Calculated properties

[r2SCAN+rVV10] amorphous ZnSnO3, reaction Zn-O + NH3 → Zn-NH2 + H-O of one molecule with one Zn-O bond, at one 2.01 Å bond picked for a low transition state, with the attacked Zn bonded to 4 O, and the leaving O to 2 Sn and 1 Zn at angles of 98° and 132° to the bond, at the transition state (remark: a learned potential made the glass; other bonds change too; a higher saddle may lie on the way): Bader charge of the attacked Zn = 1.29 e, Bader charge of the leaving O = -1.31 e, Bader charge of the molecule's N = -1.39 e, Bader charge of the transferred H = 0.61 e